1. (-111)-oriented monoclinic HfO$_{2}$ after surface hydroxylation (2.3 × 10¹⁴ terminal and 2.3 × 10¹⁴ bridging OH groups/cm²), surface Hf atom (bonded to 6 O, and to F of the adsorbate; 1.5 Å below the adsorbate-free surface's top heavy atom; one of 2 alike) beside reacted XeF2 (split into Xe (on Hf) and 2 × F (on Hf)), 0.76 nm⁻² coverage: r²SCAN ΔSCF on r²SCAN+rVV10 geometries (remark: its lab check passed, but had no case like this; other products may be lower; less sure for a transition metal in a compound) Hf 4f7/2 relative binding energy (substrate line set to zero) 0.03 eV, Hf 4f7/2 CLS in the initial-state approximation, relative to the substrate peak -0.25 eV, final-state term of ΔE$_{B}$(Hf 4f7/2) relative to the substrate peak 0.28 eV